MgNi6Ge6 (P6/mmm), (10-11) surface, 11.4 Å film by r2SCAN => average nearest-neighbor distance 2.399 Å, distance between the top and bottom atomic planes of the slab 11.30 Å, shortest interatomic contact 2.318 Å
monoclinic MoReS<sub>4</sub> (#7), sheet, number of layers: 2 by r2SCAN+D3(BJ) => average nearest-neighbor distance 2.377 Å, thickness between the outermost atoms 9.390 Å, average layer-to-layer distance 6.165 Å
(11-20)-oriented rhombohedral KLaS<sub>2</sub> surface (#166), 4.2-Å-thick slab by HSE06 => average nearest-neighbor distance 2.795 Å, distance between the top and bottom atomic planes of the slab 2.135 Å, shortest interatomic contact 2.686 Å
(100)-oriented tetragonal Fr<sub>2</sub>AgAuCl<sub>6</sub> surface (#139), 14.5-Å-thick slab by HSE06 => average nearest-neighbor distance 2.603 Å, distance between the top and bottom atomic planes of the slab 14.64 Å, shortest interatomic contact 2.288 Å
Sc2BiSe (R3m), (11-20) surface, 3.9 Å film by r2SCAN => average nearest-neighbor distance 2.668 Å, distance between the top and bottom atomic planes of the slab 3.278 Å, shortest interatomic contact 2.593 Å
Ir3Ni7 (C2/m), (100) surface, 12.6 Å film by r2SCAN => average nearest-neighbor distance 2.464 Å, distance between the top and bottom atomic planes of the slab 11.17 Å, shortest interatomic contact 2.396 Å
AgIn4 (I4/mmm), (110) surface, 9.3 Å film by r2SCAN => average nearest-neighbor distance 3.016 Å, distance between the top and bottom atomic planes of the slab 7.610 Å, shortest interatomic contact 2.866 Å
(111)-oriented cubic USi<sub>3</sub> surface (#221), 11.5-Å-thick slab by r2SCAN => average nearest-neighbor distance 2.679 Å, distance between the top and bottom atomic planes of the slab 9.184 Å, shortest interatomic contact 2.487 Å
Sb2O3 (Pccn), (001) surface, 8.1 Å film by r2SCAN => average nearest-neighbor distance 1.991 Å, distance between the top and bottom atomic planes of the slab 7.615 Å, shortest interatomic contact 1.951 Å
Ba3AuAg3 (C2/m), (001) surface, 15.9 Å film by r2SCAN => average nearest-neighbor distance 3.073 Å, distance between the top and bottom atomic planes of the slab 13.76 Å, shortest interatomic contact 2.756 Å
(11-20)-oriented hexagonal LaHfGe<sub>3</sub> surface (#194), 6.4-Å-thick slab by r2SCAN => average nearest-neighbor distance 2.669 Å, distance between the top and bottom atomic planes of the slab 5.840 Å, shortest interatomic contact 2.513 Å
(001)-oriented monoclinic Zr<sub>8</sub>CN<sub>2</sub> surface (#12), 9.7-Å-thick slab by r2SCAN => average nearest-neighbor distance 2.229 Å, distance between the top and bottom atomic planes of the slab 7.606 Å, shortest interatomic contact 2.197 Å
(100)-oriented tetragonal BaRhGe<sub>3</sub> surface (#107), 4.5-Å-thick slab by r2SCAN => average nearest-neighbor distance 2.633 Å, distance between the top and bottom atomic planes of the slab 3.009 Å, shortest interatomic contact 2.426 Å
(11-20)-oriented trigonal SrMg<sub>2</sub>As<sub>2</sub> surface (#164), 4.4-Å-thick slab by HSE06 => average nearest-neighbor distance 2.679 Å, distance between the top and bottom atomic planes of the slab 2.223 Å, shortest interatomic contact 2.580 Å
CrCo<sub>5</sub>, (100) film, approximately 7 Å thick, {110} in cubic notation, with manganese replacing the outermost cobalt by PBEsol (remark: doubtful) => average nearest-neighbor distance 2.435 Å, thickness between the outermost atoms 6.241 Å, nearest-neighbour distance from a substitution site to the rest of the slab 2.464 Å
MgRh5Zn4 (P4/mmm), (110) surface, 4.2 Å film by r2SCAN => average nearest-neighbor distance 2.574 Å, distance between the top and bottom atomic planes of the slab 2.563 Å, shortest interatomic contact 2.545 Å
DyRuAsO (P4/nmm), (100) surface, 4.0 Å film by PBEsol => average nearest-neighbor distance 2.233 Å, distance between the top and bottom atomic planes of the slab 2.654 Å, shortest interatomic contact 2.128 Å
(11-20)-oriented rhombohedral Mg<sub>2</sub>InN surface (#166), 6.4-Å-thick slab by r2SCAN => average nearest-neighbor distance 2.244 Å, distance between the top and bottom atomic planes of the slab 4.572 Å, shortest interatomic contact 1.974 Å
monoclinic MoTe<sub>2</sub>, sheet, layer number N = 1 by r2SCAN+D3(BJ) => average nearest-neighbor distance 2.734 Å, thickness between the outermost atoms 4.110 Å, lattice parameter a 3.462 Å, b 6.317 Å
(0001)-oriented hexagonal Co surface (#191), 8.0-Å-thick slab by PBEsol => average nearest-neighbor distance 2.259 Å, distance between the top and bottom atomic planes of the slab 6.894 Å, shortest interatomic contact 2.253 Å
In6PSb5 (C2/m), (100) surface, 12.9 Å film by r2SCAN => average nearest-neighbor distance 2.846 Å, distance between the top and bottom atomic planes of the slab 12.04 Å, shortest interatomic contact 2.595 Å
Ag5Cu (Amm2), (010) surface, 5.6 Å film by r2SCAN => average nearest-neighbor distance 2.648 Å, distance between the top and bottom atomic planes of the slab 4.504 Å, shortest interatomic contact 2.435 Å
Ti3Ir2Zn3 (P-62m), (10-10) surface, 12.0 Å film by r2SCAN => average nearest-neighbor distance 2.567 Å, distance between the top and bottom atomic planes of the slab 10.36 Å, shortest interatomic contact 2.454 Å
RbUAuSe3 (Cmcm), (110) surface, 4.0 Å film by PBEsol => average nearest-neighbor distance 2.637 Å, distance between the top and bottom atomic planes of the slab 2.677 Å, shortest interatomic contact 2.451 Å
(100)-oriented tetragonal K<sub>3</sub>NiO<sub>2</sub> surface (#136), 9.0-Å-thick slab by r2SCAN => average nearest-neighbor distance 2.135 Å, distance between the top and bottom atomic planes of the slab 7.430 Å, shortest interatomic contact 1.714 Å
(101)-oriented tetragonal Pd<sub>5</sub>Ni surface (#123), 7.9-Å-thick slab by r2SCAN => average nearest-neighbor distance 2.616 Å, distance between the top and bottom atomic planes of the slab 6.983 Å, shortest interatomic contact 2.520 Å
Sr4PbS5 (I4/m), (110) surface, 13.3 Å film by HSE06 => average nearest-neighbor distance 2.880 Å, distance between the top and bottom atomic planes of the slab 12.12 Å, shortest interatomic contact 2.810 Å
(100)-oriented orthorhombic Hf<sub>2</sub>TaNbGe<sub>2</sub> surface (#71), 3.8-Å-thick slab by r2SCAN => average nearest-neighbor distance 2.681 Å, distance between the top and bottom atomic planes of the slab 2.275 Å, shortest interatomic contact 2.678 Å
(11-20)-oriented rhombohedral PtNi<sub>6</sub> surface (#166), 5.1-Å-thick slab by PBEsol => average nearest-neighbor distance 2.376 Å, distance between the top and bottom atomic planes of the slab 4.137 Å, shortest interatomic contact 2.343 Å
Cr3Co, (001) film, about 8 Å thick ({110} on the underlying cubic axes), with Fe for the outermost Co by PBEsol (remark: doubtful) => average nearest-neighbor distance 2.371 Å, thickness between the outermost atoms 5.965 Å, nearest-neighbour distance from a substitution site to the rest of the slab 2.332 Å
MgCu2SiSSe3 (Cm), (010) surface, 4.0 Å film by HSE06 => average nearest-neighbor distance 2.267 Å, distance between the top and bottom atomic planes of the slab 3.741 Å, shortest interatomic contact 2.180 Å
(110)-oriented orthorhombic NaO surface (#64), 6.4-Å-thick slab by HSE06 => average nearest-neighbor distance 1.880 Å, distance between the top and bottom atomic planes of the slab 5.063 Å, shortest interatomic contact 1.495 Å